Calculated properties

DFT-LDA run on Pd₂Cd₃ (P3̄m1) finished: density of states within about 0.2 eV of the Fermi level = 0.371 states/eV per atom
r2SCAN meta-GGA run on Ag₂CuMg (Pmm2) finished: density of states within about 0.2 eV of the Fermi level = 0.271 states/eV per atom, mean Fermi velocity = 10.93 10⁵ m/s, shear modulus (Hill average) = 22.95 GPa, Young's modulus (Hill average) = 63.48 GPa, Drude plasma energy (mean over directions) = 8.040 eV, resistivity times mean free path, ρλ (mean over directions) = 9.218 10⁻¹⁶ Ω m²
LAK run on Zr₂TaRh (P4/mmm) finished: density of states within about 0.2 eV of the Fermi level = 0.725 states/eV per atom, mean Fermi velocity = 4.351 10⁵ m/s
AM05 run on Zr₃In₂Ga (P4/mmm) finished: density of states within about 0.2 eV of the Fermi level = 0.729 states/eV per atom